Simulation summary

Q: What does HSE06 give for LiYP2Se6 [R3, No. 146]?
A: The computed band gap is 2.64 eV.

Task: estimate the HSEsol result for KNaAl2S4 [I-4].
Answer: computed band gap 4.54 eV